DFT results

compound & symmetry & experimental value & functional & E$_{coh}$ (AFQMC) [eV atom⁻¹] & correlation share of E$_{coh}$ [%] \\
\hline
LiCaP & Pnma & - & AFQMC on cohesion (with the RPA's size correction) & 3.48 & 37.9 \\
chalcopyrite CuBSe$_{2}$ & I$\bar{4}$2d, tetragonal & - & AFQMC on cohesion (with the RPA's size correction) & 3.97 & 47 \\
CdI2-type silicon disulfide & - & SiS2 (Ibam): cohesive energy 4.21 eV per atom (heats of formation) & AFQMC on cohesion (with the RPA's size correction) & 4.27 & 48 \\
AuInSe$_{2}$ & R$\bar{3}$m, rhombohedral & - & AFQMC on cohesion (with the RPA's size correction) & 3.219 & 49 \\
ZnInPS & R3m, rhombohedral & - & AFQMC on cohesion (with the RPA's size correction) & 3.25 & 43.1 \\
RbSrI3 & Cmcm & - & AFQMC on cohesion (with the RPA's size correction) & 3.245 & 27 \\
calcite-type indium borate & R$\bar{3}$c, rhombohedral & - & AFQMC on cohesion (with the RPA's size correction) & 5.70 & 32 \\
orthorhombic magnesium silicon nitride & Pna2$_{1}$, orthorhombic & - & AFQMC on cohesion (with the RPA's size correction) & 5.39 & 36.6 \\
silicon monoselenide (SiSe) & Cmc2$_{1}$, orthorhombic & - & AFQMC on cohesion (with the RPA's size correction) & 4.05 & 43 \\
NaBa$_{4}$B$_{3}$N$_{6}$ & Im$\bar{3}$m, cubic & - & AFQMC on cohesion (with the RPA's size correction) & 5.14 & 37 \\
tristrontium aluminate (Sr$_{3}$Al$_{2}$O$_{6}$) & C2/m, monoclinic & - & AFQMC on cohesion (with the RPA's size correction) & 5.598 & 32 \\
HgCdSeS & R3m, rhombohedral & - & AFQMC on cohesion (with the RPA's size correction) & 2.32 & 49 \\
CuPt-ordered In$_{0.5}$Ga$_{0.5}$P & - & - & AFQMC on cohesion (with the RPA's size correction) & 3.544 & 48 \\
defect chalcopyrite mercury gallium selenide & - & - & AFQMC on cohesion (with the RPA's size correction) & 3.02 & 47 \\
sphalerite zinc telluride & - & cohesive energy 109 kcal/mol (ZnS type, atomization enthalpy at 298 K, thermochemical cycle) & AFQMC on cohesion (with the RPA's size correction) & 2.465 & 45 \\
AgPtO$_{2}$ & P2/m, monoclinic & - & AFQMC on cohesion (with the RPA's size correction) & 3.97 & 64 \\